GGA-PBEsol predicts that fluorite-type cobalt disilicide (-4.5% biaxial strain in the (001) plane, other dimensions held) (remark: without LO-TO splitting) has a maximum zone-center phonon frequency (no LO-TO splitting) of 424 cm^-1. GGA-PBEsol predicts that trigonal GeTiO4 (P-3m1) has a unit-cell parameter a of 5.771 angstrom, a unit cell dimension c of 19.05 angstrom, a volumetric mass density of 2.230 g/cc and a nearest-neighbor distance averaged over all atoms of 1.764 angstrom. LDA predicts that cubic NaPF6 (sodium hexafluorophosphate) (Fm-3m) (remark: doubtful) has an orientationally averaged effective hole mass (harmonic average) of 4.925 mₑ. r²SCAN gives tetragonal Nb4KO5F (P4/mmm) (+5.4% shear strain between [100] and [001]) a nearest-neighbor distance averaged over all atoms of 2.158 angstrom, a minimum first-shell coordination distance d_min of F of 2.197 angstrom and a longest F bond length in the first coordination shell of 2.197 angstrom. PET-OMat-S (machine-learned potential) gives rhombohedral AlGa2In2P5 (R3m) (-3.6% biaxial strain in the (0001) plane, other dimensions held) a strain energy of 33.42 meV/atom and an average in-plane stress (tensile positive) of -6.983 GPa. PBE0 predicts that trigonal In4Se3S (P3m1) has a computed band gap of 1.77 eV. PET-MAD-S 1.6 (machine-learned potential) predicts that trigonal Zn6HgPbS8 (P3m1) has an atomic volume of 21.8 A^3/atom. MACE-MPA-0 (machine-learned potential) predicts that rhombohedral NbTaAg2O6 (R3) has a c44 of 29.53 GPa, a Hill-averaged Poisson ratio of 0.357, a longitudinal sound speed in the polycrystalline material of 4.783 km s⁻¹, a polycrystalline shear wave velocity of 2.256 km s⁻¹ and a Debye characteristic temperature from elastic data of 324.1 K.